First-principles data

Task: estimate the r2SCAN+D4 result for Ga2Al2PAs3 (Fmm2) (-0.75% biaxial strain in the (001) plane).
Answer: lowest zone-center optical phonon frequency (negative if imaginary) 95.58 1/cm, mean electronic dielectric constant ε_∞ 9.233 and n_∞ (orientational average) 3.038

Q: What does PBEsol give for ordered Sn0.125Ge0.25Si0.625 (Pmm2, No. 25)?
A: The lowest zone-center optical phonon frequency (negative if imaginary) is 66.82 1/cm.

Q: What does r²SCAN give for CsRbTl2Hg2S4 (P2) (-0.5% biaxial strain in the (001) plane)?
A: The lowest zone-center optical phonon frequency (negative if imaginary) is 14.96 1/cm, the mean electronic dielectric constant ε_∞ is 4.609 and the n_∞ (orientational average) is 2.147.

Q: What does PET-OMat-S (machine-learned potential) give for Rh2TaZn (I4/mmm, No. 139)?
A: The lowest zone-center optical phonon frequency (negative if imaginary) is 123.1 1/cm.